First-principles data

cuprite cuprous oxide, +4.5% shear deformation between [001] and [110] by DFT-PBEsol (remark: doubtful) => shearing stress (τ) 0.173 GPa
La₂NiO₄ (space group #69), +4.5% shear deformation between [001] and [110] by MACE-MPA-0 (machine-learned potential) => shearing stress (τ) 3.342 GPa
PdAuSn₈ (space group #21), +2.25% shear deformation between [001] and [100] by DFT-PBE => shearing stress (τ) 0.568 GPa
Ag₅Cu₂Al₅ (space group #156), +3% shear deformation between [11̄00] and [112̄0] by optB88-vdW => shearing stress (τ) 0.316 GPa